Calculated properties

crystal & space group & system & method & remark & result \\
\hline
Sn4GeS4Se & Cm, monoclinic & Ge_i×, 30-atom host supercell, chemical potentials taken from the elemental phases & HSE & doubtful: it includes the strain energy of another functional's geometry & energy of formation 2.49 eV \\
Mg2VI6 & P-31m & sheet, 1 layer & rVV10 & - & total magnetic moment per atom 0.33 μB/atom \\
CuAuBa2(110) surface & Fm-3m, cubic & 5.5 Å thick film & HSE & doubtful & mean density of states in a window of roughly ±0.2 eV centred on EF 0.711 states/eV per atom \\
SnPb5S3Se3 & P3m1, trigonal & Sb_S (site 1 of 3), substituted fraction x = 1/9 & GGA-PBEsol & - & calculated E_LUMO − E_HOMO 0.000 eV \\
NaLi3N12 & C2/m & - & PET-MAD-S 1.6 (machine-learned potential) & - & mean atomic volume 11.6 Å^3/atom \\
AlBa2Te4 & P21/m, monoclinic & Vac_Al×, supercell size: 28 atoms & optB88-vdW & doubtful & mean density of states in a window of roughly ±0.4 eV centred on EF 0.724 states/eV per atom \\
La4SbP2Se & P2/m, monoclinic & - & vdW-DF2 & - & mean density of states in a window of roughly ±0.4 eV centred on EF 0.341 states/eV per atom \\
AlZnZr2(100) surface & I4/mmm, tetragonal & 6.4 Å thick film & LDA & doubtful: it includes the strain energy of another functional's geometry & E_surf 1.98 J m⁻² \\